Computed values

crystal; symmetry; functional; shear modulus [GPa]; elastic modulus [GPa]
Bi6VO12; R-3; r2SCAN; 25; 69
Na4Ge2Te5; No. 2; r2SCAN; 11; 26
HfRhGa; P-62m; r2SCAN; 42; 117
TiZr3N4; No. 65; r2SCAN; 161; 401
monoclinic UFeGe; P21/m; r2SCAN; 59; 147
benitoite-type TiBaGe3O9; -; r2SCAN; 47; 123
CsTmHgS3; Cmcm; r2SCAN+rVV10; 21; 51
Al2TeSe4; No. 87; r2SCAN+rVV10; 25; 56
Ga3LaSrO7; No. 35; r2SCAN; 47; 123
CuYBaSe3; No. 63; r2SCAN+rVV10; 29; 74
Hf3Cu2Tl2Se8; No. 12; r2SCAN+rVV10; 25; 61
Hf3SiN; No. 63; r2SCAN; 111; 277
PtKSb2; No. 160; r2SCAN+rVV10; 13; 35
Fe2Co2Al7; C2/m; r2SCAN; 90; 222
InAuSc; No. 190; r2SCAN; 55; 139
nevskite (BiSe); P-3m1; r2SCAN+D4; 17; 44
Bi6In2Ca5; No. 55; r2SCAN+rVV10; 22; 55
CaNi2Al5; Immm; r2SCAN; 57; 141
CuHf2Si4; No. 63; r2SCAN; 100; 242
ZnCu2SiTe2S2; No. 42; r2SCAN; 31; 80
AlPt6La2; No. 164; r2SCAN; 47; 128
GaCoMn; No. 156; r2SCAN; 63; 163
Mo12In11FeO48; No. 65; r2SCAN+U; 89; 234
BeTi4N2; No. 63; r2SCAN; 141; 342
BiPt2Sb; No. 187; r2SCAN+rVV10; 32; 88
RhMoP; No. 62; r2SCAN; 111; 290
Sc2SrS4; No. 62; r2SCAN; 43; 108
AlFeCo2; No. 225; r2SCAN; 121; 303
Cu2WO4; P-1; r2SCAN; 25; 66
InNi2Ce2; No. 127; r2SCAN; 33; 89
CrI2Cl; No. 12; r2SCAN+rVV10; 10; 24
Ge3P4; P-43m; r2SCAN+rVV10; 50; 119